DFT results

r2SCAN+DMFT at 600 K, paramagnetic predicts that BaPbNbVO6 (space group F-43m) (double counting: following, kelvin: 600) has a largest long-lived local moment of the paramagnet along a single axis from dynamical mean-field theory of 1.91 μ_B.
r2SCAN+DMFT at 600 K, paramagnetic predicts that RbCrTiV2O8 (space group No. 8) (double counting: following, kelvin: 600) has a largest long-lived local moment of the paramagnet along a single axis from dynamical mean-field theory of 2.88 μ_B and a largest instantaneous local magnetic moment along one axis from DMFT of 3.03 μ_B.
r2SCAN+DMFT at 600 K, paramagnetic predicts that CuBeO2 (space group No. 131) (double counting: following, kelvin: 600) has a largest long-lived local moment of the paramagnet along a single axis from dynamical mean-field theory of 0.84 μ_B and a largest instantaneous local magnetic moment along one axis from DMFT of 0.94 μ_B.